{"compound": "the reaction Ru(acac)* + O* → Ru* + CH3C(O)2CHC(CH3)O* on Ru(10-11)", "system": "acac: acetylacetonate", "method": "r2SCAN+rVV10//rev-vdW-DF2", "remark": "the same calculation in rev-vdW-DF2 missed its lab check; close to its periodic image, so may depend on the cell's size; the saddle is only one stage's, and another may be higher; the barrier may be too low, as DFT didn't follow the whole path; DFT didn't follow the whole path; the saddle is mainly another motion than the bond's breaking", "transition-state energy relative to the separately adsorbed reactants [eV]": 2.10}
{"compound": "the reaction CH3CO* + O* → CH2CO* + OH* on Ir(211)", "method": "r2SCAN+rVV10//rev-vdW-DF2", "remark": "the same calculation in rev-vdW-DF2 missed its lab check; the barrier may be too low, as DFT didn't follow the whole path", "transition-state energy relative to the separately adsorbed reactants [eV]": 1.65}
{"compound": "reaction of adsorbed Al(CH3)2 with adsorbed MoF6 to form adsorbed Al(CH3)2F and MoF5 on Mo(110)", "method": "r2SCAN+rVV10//rev-vdW-DF2", "remark": "the same calculation in rev-vdW-DF2 missed its lab check; an adsorbed state has a lower form, perhaps behind a barrier; only an estimate, as no saddle converged; the top lies below the separated reactants or products", "transition-state energy relative to the separately adsorbed reactants [eV]": -0.31}
{"compound": "the reaction H2* + Cl* → HCl* + H* on Si-terminated C54-TiSi2(111)", "method": "r2SCAN+rVV10//rev-vdW-DF2", "remark": "the same calculation in rev-vdW-DF2 missed its lab check; DFT didn't follow the whole path", "transition-state energy relative to the separately adsorbed reactants [eV]": 0.96}
{"compound": "c-[CCH(O)CH2CH2CCHCHCH]* + O* → c-[C(O)CCHCHCHCCH2CH2]* + OH* on Rh(211)", "method": "rev-vdW-DF2", "remark": "this method missed its lab check", "transition-state energy relative to the separately adsorbed reactants [eV]": 1.16}
{"compound": "the reaction RuCl2(CO)3* + H* → RuCl(CO)3* + HCl* on Al-terminated RuAl(100)", "method": "optB88-vdW//rev-vdW-DF2", "remark": "the same calculation in rev-vdW-DF2 missed its lab check; only an estimate, as no saddle converged", "transition-state energy relative to the separately adsorbed reactants [eV]": 1.93}
{"compound": "the reaction Ti(CH3CH(CH2)CH3)Cl3* + H* → TiCl3* + CH3CH(CH3)CH3* on Al-terminated Al3Ti(110)", "method": "RPBE//rev-vdW-DF2", "transition-state energy relative to the separately adsorbed reactants [eV]": 0.54}
{"compound": "reaction of adsorbed WCl5 with adsorbed BH2 to form adsorbed WCl4 and BH2Cl on W(110)", "method": "optB88-vdW//rev-vdW-DF2", "remark": "the same calculation in rev-vdW-DF2 missed its lab check; only an estimate, as no saddle converged", "transition-state energy relative to the separately adsorbed reactants [eV]": 0.07}
{"compound": "the reaction Al(N(CH3)2)3* + CuCl* → Al(N(CH3)2)3Cl* + Cu* on Al-terminated θ-CuAl2(001)", "method": "RPBE//rev-vdW-DF2", "remark": "the surface itself rearranges", "transition-state energy relative to the separately adsorbed reactants [eV]": 0.99}
{"compound": "the reaction Al(N(CH3)2)3* + Ti(CH3)Cl3* → Al(N(CH3)2)3Cl* + Ti(CH3)Cl2* on Al-terminated γ-TiAl(110)", "method": "rev-vdW-DF2", "remark": "this method missed its lab check", "transition-state energy relative to the separately adsorbed reactants [eV]": 1.17}
{"compound": "the reaction CuI* + SiH3* → Cu* + SiH3I* on Cu(111)", "method": "optB88-vdW//rev-vdW-DF2", "remark": "the same calculation in rev-vdW-DF2 missed its lab check", "transition-state energy relative to the separately adsorbed reactants [eV]": 1.08}
{"compound": "reaction HCl* + O* → OH* + Cl* on Co(0001)", "method": "r2SCAN+rVV10//rev-vdW-DF2", "remark": "the same calculation in rev-vdW-DF2 missed its lab check; the path may rise further; only an estimate, as no saddle converged", "transition-state energy relative to the separately adsorbed reactants [eV]": 0.06}